Simulation summary

Q: What does GGA-PBEsol give for Sn₁₃C (I4̄m2, No. 119) (under an applied pressure of 1 GPa)?
A: The volume is 31.0 Å³/atom.

Task: estimate the r2SCAN+rVV10 result for Pb3CdTe4 (Amm2).
Answer: density 7.825 g/cm³, mean distance to the nearest neighbour 2.993 Å, lattice constant a 9.191 Å, lattice constant b 4.436 Å, lattice constant c 12.95 Å and mean distance from the Te site to its 5 nearest neighbours 3.161 Å